Calculated properties

| Compound | Space group | Case | Functional | Remark | Result | measured |
|---|---|---|---|---|---|---|
| InSb | Cmcm | at 2 GPa | DFT-r2SCAN | - | unit-cell edge length a 6.009 angstrom; b-axis length 6.197 angstrom; lattice parameter c 17.46 angstrom; D_calc 7.249 g/cm³; ⟨dNN⟩ 2.963 angstrom; shortest Sb–neighbor distance in the first coordination shell 2.906 angstrom | InSb (F-43m) at ambient pressure: density 5.78 g/cm³ (300 K) |
| Pd₇Fe | Fm3̄m | - | SevenNet-0 (machine-learned potential) | - | K0 164 GPa | - |
| ZrPtSe₃Te | Pm | - | DFT-HSE06 | doubtful | calculated bandgap 0.3 eV | - |
| Ir₂FeHf₃ | P4/mmm | +2.4% biaxial strain in (001), no Poisson relaxation | DFT (LDA) | doubtful | electronic density of states near the Fermi level (within about 0.2 eV) 0.762 states/eV per atom | - |
| NiV | I4₁/amd | - | DFT-r2SCAN | - | D_calc 7.610 g/cm³; ⟨dNN⟩ 2.553 angstrom; unit-cell edge length a 3.610 angstrom; lattice parameter c 7.342 angstrom; minimum distance from Ni to any other atom 2.553 angstrom | - |
| Au₃Li₂Er | P4/mmm | - | DFT-PBEsol | not the ground state | D_calc 12.45 g/cm³; ⟨dNN⟩ 2.770 angstrom; unit-cell edge length a 3.281 angstrom; lattice parameter c 9.566 angstrom; mean distance between the erbium site and the 14 closest atoms 3.147 angstrom | - |
| ordered CdS₀.₂₅Te₀.₇₅ | R3m | - | Stillinger-Weber (force field) | - | volume 32 Å^3/atom | - |
| Pt8Cu | I4/mmm | - | DFT-r2SCAN | - | C33 335.5 GPa; C44 97.69 GPa; Poisson's ratio (Hill) 0.362; aggregate compressional wave velocity VP 4.273 km s⁻¹; aggregate shear-wave velocity VS 1.986 km s⁻¹; Debye temperature derived from elastic moduli 270.6 K | - |
| VNa₂CsO₄ | I4̄2m | - | SCAN+rVV10 | - | formation energy -2.4 eV/atom | - |
| TiVNbN3 | P3m1 | on the lattice of TiVCrN3 | DFT (LDA) | - | electronic density of states near the Fermi level (within about 0.2 eV) 0.505 states/eV per atom | - |
| AgCo2Sn4 | R-3m | - | DFT-HSE06 | doubtful | electronic density of states near the Fermi level (within about 0.2 eV) 0.374 states/eV per atom | - |
| SOI2 | P21/m | - | r2SCAN+D3(BJ) | - | average distance from the I site to its first coordination shell 2.556 angstrom | - |